amorphous HfO2 with 6.7 OH per nm², MoOF4 adsorbed, 1.19 nm² cell | ωB97M-V//r²SCAN+rVV10 (remark: not checked against measurements; includes a rearrangement of the surface; one patch of a glass that a learned potential made; the adsorbed molecule has a nearly broken bond) | non-dissociative adsorption energy (negative if bound) -2.31 eV
Cl-covered α-cristobalite SiO2(101) (Cl coverage 4.9 nm⁻²), Mo(CO)6 adsorbed, 1.63 nm² cell | HSE06-D3(BJ)//r²SCAN+rVV10 (remark: not checked against measurements) | non-dissociative adsorption energy (negative if bound) -0.54 eV
clean (001) surface of C54-TiSi2, tetrakis(dimethylamido)hafnium adsorbed on a full inhibitor layer of acetylacetone (enol) (bound by Hacac → C5H7O2* + H*; 2.6 per nm²), 1.57 nm² cell | optB88-vdW//r²SCAN+rVV10 (remark: not checked against measurements; the slab has a lower form) | non-dissociative adsorption energy (negative if bound) -0.76 eV
hydroxylated m-ZrO2(-111), bridging OH coverage 4.5 nm⁻², tetrakis(ethylmethylamido)hafnium adsorbed, 1.33 nm² cell | ωB97M-V//r²SCAN+rVV10 (remark: not checked against measurements; includes a rearrangement of the surface) | non-dissociative adsorption energy (negative if bound) -2.67 eV
Cu (111), bare, MoCl5 adsorbed on a full inhibitor layer of acetic acid (bound by AcOH → C2H3O2* + ½ H2; 6.7 per nm²), less one molecule per cell,, 1.48 nm² cell | r²SCAN+rVV10 (remark: not checked against measurements; it binds more strongly between the inhibitors; the adsorbed precursor is ionized, so this holds only at about one per cell) | non-dissociative adsorption energy (negative if bound) -1.54 eV
Mo (110), bare, tetrakis(dimethylamido)molybdenum adsorbed on a full inhibitor layer of butanethiol (bound by BuSH → C4H9S* + ½ H2; 5.9 per nm²), 1.54 nm² cell | r²SCAN+rVV10 (remark: not checked against measurements) | non-dissociative adsorption energy (negative if bound) -0.45 eV
bare TiN(100) slab, bis(ethylcyclopentadienyl)ruthenium adsorbed on a full inhibitor layer of trimethoxy(phenyl)silane (bound by SiPh(OMe)3 → SiC8H11O2* + CH3O*; 1.1 per nm²), less one molecule per cell,, 1.78 nm² cell | optB88-vdW//r²SCAN+rVV10 (remark: not checked against measurements) | non-dissociative adsorption energy (negative if bound) -1.36 eV
amorphous Si3N4 with 4.3×10¹⁴ cm⁻² NH2 and 4.3×10¹⁴ cm⁻² NH, HfCl4 adsorbed on a full inhibitor layer of butyltrihydroxysilane (bound by Si(nBu)(OH)3 + NH2* → SiC4H11O3* + NH3; 3.4 per nm²), less one molecule per cell,, 1.16 nm² cell | HSE06-D3(BJ)//r²SCAN+rVV10 (remark: not checked against measurements; one patch of a glass that a learned potential made; the reference layer relaxed to a lower form; the slab has a lower form) | non-dissociative adsorption energy (negative if bound) -1.89 eV
W (110), bare, tetrakis(dimethylamido)hafnium adsorbed on a full inhibitor layer of benzaldehyde (bound by benzaldehyde → C7H5O* + ½ H2; 2.0 per nm²), 1.48 nm² cell | rev-vdW-DF2//r²SCAN+rVV10 (remark: not checked against measurements) | non-dissociative adsorption energy (negative if bound) -0.68 eV
Ru (0001), bare, tricarbonyl(2,3-dimethylbutadiene)ruthenium adsorbed on a full inhibitor layer of 3-hexyne (bound by hexyne → C6H9* + ½ H2; 3.2 per nm²), 1.57 nm² cell | r²SCAN+rVV10 (remark: not checked against measurements) | non-dissociative adsorption energy (negative if bound) -0.50 eV
amorphous Al2O3 with 7.2 OH per 100 Å² of surface, trimethylindium adsorbed, 1.11 nm² cell | HSE06-D3(BJ)//r²SCAN+rVV10 (remark: not checked against measurements; includes a surface proton's move; one patch of a glass that a learned potential made; the slab has a lower form) | non-dissociative adsorption energy (negative if bound) -1.37 eV
Si(100) (2×1) reconstructed surface with every dimer atom capped by one H, TiBr4 adsorbed, 1.18 nm² cell | HSE06-D3(BJ)//r²SCAN+rVV10 (remark: not checked against measurements) | non-dissociative adsorption energy (negative if bound) -0.65 eV
amorphous Ta2O5 with 4.7 OH per 100 Å² of surface, tetrakis(dimethylamido)hafnium adsorbed on a full inhibitor layer of ethanol (bound by EtOH + OH* → C2H5O* + H2O; 4.7 per nm²), less one molecule per cell,, 1.27 nm² cell | ωB97M-V//r²SCAN+rVV10 (remark: not checked against measurements; one patch of a glass that a learned potential made; the slab has a lower form) | non-dissociative adsorption energy (negative if bound) -2.24 eV
Cu2O(100) with 5.6 bridging OH per 100 Å² (model for the native oxide on copper), MoO2Br2 adsorbed, 1.43 nm² cell | optB88-vdW//r²SCAN+rVV10 (remark: not checked against measurements; an electron probably moves on adsorption; its electronic state is in doubt) | non-dissociative adsorption energy (negative if bound) -1.09 eV
Pt (111), bare, MoO2Cl2 adsorbed, 1.07 nm² cell | rev-vdW-DF2//r²SCAN+rVV10 (remark: this method missed its lab check on desorption; its electronic state is in doubt; the adsorbed molecule has a nearly broken bond) | non-dissociative adsorption energy (negative if bound) -1.19 eV
amorphous WO3 with 4.1 OH per nm² (a model of tungsten's native oxide), HfCl4 adsorbed on a full inhibitor layer of bis(dimethylamino)dimethylsilane (bound by SiMe2(NMe2)2 + 2 H* → SiC4H13N* + C2H7N; 2.0 per nm²), 1.46 nm² cell | HSE06-D3(BJ)//r²SCAN+rVV10 (remark: not checked against measurements; one patch of a glass that a learned potential made; other bonds change too) | non-dissociative adsorption energy (negative if bound) -1.39 eV
amorphous TiO2 with 4.1 OH per 100 Å² of surface, tetrakis(dimethylamido)hafnium adsorbed on a full inhibitor layer of acetic acid (bound by AcOH + OH* → C2H3O2* + H2O; 4.1 per nm²), 1.46 nm² cell | rev-vdW-DF2//r²SCAN+rVV10 (remark: not checked against measurements; one patch of a glass that a learned potential made) | non-dissociative adsorption energy (negative if bound) -0.78 eV